First-principles data

Formula & Symmetry & Case & Method & Remark & Lowest optical phonon at the zone centre (negative if imaginary) [cm⁻¹] \\
\hline
TiAu6Sn & C2/m & - & PET-OMAD-S (machine-learned potential) & - & 48.36 \\
MnRuFeAl & F-43m & - & r²SCAN & not the ground state; doubtful & 149.4 \\
Ti4CdAg & Pmmn & - & MACE-MPA-0 (machine-learned potential) & - & 61.27 \\
ordered Ti2Zn0.5Cd0.5 & Pmmn & - & GGA-PBEsol & - & 76.59 \\
CrAl4 & I4/m & - & HSE06 & - & 223.7 \\
InB2NAsP & Pm & - & SevenNet-0 (machine-learned potential) & - & 67.65 \\
MgZn3S2Te2 & R3m & - & PET-MAD-S 1.6 (machine-learned potential) & - & 31.14 \\
Sc3GaSb4Se4Te8 & Pm & - & PET-OMAD-S+D3(BJ) (machine-learned potential) & - & 30.10 \\
Ca3YPt4 & I4/mmm & - & HSE06 & - & 45.97 \\
B5N3As2 & Cm & - & MACE-MPA-0 (machine-learned potential) & doubtful: it relaxed to a cell whose proportions differ from the given one's by over 8% & 160.0 \\
Sr2PdAuIn4 & Amm2 & - & MACE-MPA-0 (machine-learned potential) & - & 51.85 \\
IrAlF6 & R-3 & - & SevenNet-0 (machine-learned potential) & - & 136.6 \\
BaNa2HfSe4 & I-42m & - & PET-OMAD-S (machine-learned potential) & - & 34.36 \\
Ta4Nb5 & P-3m1 & - & GGA-PBEsol & - & 63.77 \\
SrNiAgSi & R3m & - & SevenNet-l3i5 (machine-learned potential) & - & 88.93 \\
CoNi3Cu2 & P-3m1 & - & GGA-PBEsol & - & 114.5 \\
MgPt2 & Fd-3m & - & MACE-MPA-0 (machine-learned potential) & - & -32.90 \\
SbPS & P4/nmm & - & rVV10 & - & -338.0 \\
HfCr4Ga3 & P4/mmm & - & GGA-PBEsol & - & 85.53 \\
ordered Mg0.25Hg0.75Te0.25Se0.75 & Cm & - & PET-OMAD-S (machine-learned potential) & - & 13.92 \\
C14H10Cl4FeO2S7 & P-1 & at 4 GPa & r2SCAN+D3(BJ) & - & 34.60 \\
Ru4Rh2NiAl7 & C2/m & - & PET-OMat-S (machine-learned potential) & - & 139.4 \\
Pb4As2O & I4mm & - & LDA & - & -48.63 \\
W2AlPt & Pmmm & - & GGA-PBEsol & - & 42.30 \\
MoVS3Se & Pm & - & rVV10 & - & 88.19 \\
La3Cu & P4/mmm & - & PET-OMat-S (machine-learned potential) & - & 56.19 \\
WOs2Ga & P4/mmm & - & MACE-MPA-0 (machine-learned potential) & - & 86.76 \\
MoCo2Pt & P4/mmm & - & GGA-PBEsol & - & -29.67 \\
Nb7Ni & R-3m & - & GGA-PBEsol & - & 97.53 \\
BaSrPt & P4/nmm & - & PET-MAD-S 1.6 (machine-learned potential) & - & 33.96 \\
ordered CoS0.25Se0.5Te0.25 & C222 & - & PET-OMat-S (machine-learned potential) & - & -92.03 \\
Ta4FeIr3 & I4/mmm & - & r²SCAN & - & 87.62 \\